Ca2AuP in #11 was studied in r2SCAN, where its E_form equals -1.10 eV/atom.

SrCu2Zn in #160 was studied in r2SCAN, where its E_form equals -0.14 eV/atom.

Within r2SCAN, La3Mg2Ag3 in #193 is found to have an E_form of -0.24 eV/atom.

Within r2SCAN, BaPd2In3 in #63 is found to have an E_form of -0.64 eV/atom.

CeCr2VO6 in R3 was studied in r2SCAN+U, where its E_form equals -2.72 eV/atom.

Within r2SCAN, SrMg2Zn9 in #166 is found to have an E_form of -0.20 eV/atom.

Y3Co7Ga2 in #166 was studied in r2SCAN, where its E_form equals -0.22 eV/atom.

Sr3SiCl2 in #71 was studied in r2SCAN+rVV10, where its E_form equals -1.67 eV/atom.

ZrCoGe3 in #57 was studied in r2SCAN, where its E_form equals -0.40 eV/atom.

Pd5Pt6Sb in #71 was studied in r2SCAN, where its E_form equals -0.12 eV/atom.

BaGeTeO6 in P312 was studied in r2SCAN, where its E_form equals -1.96 eV/atom.

Within r2SCAN, Y2RuCuC in #123 is found to have an E_form of -0.35 eV/atom.

Within r2SCAN+U, Rb2NaCrOF5 in #42 is found to have an E_form of -2.86 eV/atom.

Nb2VRh in Ama2 was studied in r2SCAN, where its E_form equals -0.29 eV/atom.

Ba2PbSbAs in #11 was studied in r2SCAN+rVV10, where its E_form equals -0.97 eV/atom.

Within r2SCAN, Ca2(O2)Cl3 in #12 is found to have an E_form of -2.17 eV/atom.

LaPd2 in #63 was studied in r2SCAN, where its E_form equals -0.84 eV/atom.

Within r2SCAN, Ta4CoAs in I422 is found to have an E_form of -0.38 eV/atom.

Within r2SCAN, GaAlBi in #11 is found to have an E_form of 0.14 eV/atom.

YRh8P2 in #12 was studied in r2SCAN, where its E_form equals -0.64 eV/atom.

Hf2ZrGaN in Cmcm was studied in r2SCAN, where its E_form equals -1.15 eV/atom.

Ca2Ni3PdSb4 in #115 was studied in r2SCAN, where its E_form equals -0.59 eV/atom.

Within r2SCAN+rVV10, Tl3Au2Br7 in #139 is found to have an E_form of -0.55 eV/atom.

Sr4P2Te in Fd-3m was studied in r2SCAN+rVV10, where its E_form equals -1.41 eV/atom.

Within r2SCAN+U, Sr16Co2Fe6Mo8O45 in #1 is found to have an E_form of -2.47 eV/atom.

Within r2SCAN+U, Sr2Cu5F14 in #15 is found to have an E_form of -2.55 eV/atom.

Zr2CoPt in #38 was studied in r2SCAN, where its E_form equals -0.69 eV/atom.

Within r2SCAN, Hf4AlC2 in Cmcm is found to have an E_form of -0.74 eV/atom.

Within r2SCAN, YSc2Se3 in #71 is found to have an E_form of -1.86 eV/atom.

Within r2SCAN, La6IrAg5 in Cmmm is found to have an E_form of -0.36 eV/atom.

Within r2SCAN, Y3S4 in #65 is found to have an E_form of -2.38 eV/atom.

Within r2SCAN, Fe3Pt in #139 is found to have an E_form of -0.15 eV/atom.